| Formula | Space group | System | Method | Remark | Result |
|---|---|---|---|---|---|
| ordered Sc0.5In0.25Ga0.25N | Cmmm | - | PET-OMAD-S+D3(BJ) (machine-learned potential) | - | ΔEf -1.10 eV per atom |
| strontium fluorotitanate | R-3m | - | PET-MAD-S 1.6 (machine-learned potential) | - | volume per atom 12.9 A^3/atom |
| Hf3S5Se | R3 | - | optB88-vdW | - | CBM effective mass 0.58 m₀ |
| GaIn3NAs3 | R3m | - | MS1 | - | volume per atom 24.4 A^3/atom |
| rocksalt gallium monotelluride | - | +4.5% shear strain between [001] and [110] | DFT (LDA) | - | electronic density of states near the Fermi level (within about 0.2 eV) 0.420 states/eV per atom; mean magnitude of the group velocity on the Fermi surface 10.87 10⁵ m/s |
| In2ZnCu2Se5 | Cm | - | DFT-r2SCAN | - | volume per atom 24.2 A^3/atom |
| PtLaAsO | P4/nmm | - | DFT (LDA) | - | volume per atom 17.8 A^3/atom |
| GaScO2Se | P4mm | - | AM05 | doubtful | average ε∞ 6.253; long-wavelength index of refraction (isotropic average) 2.501 |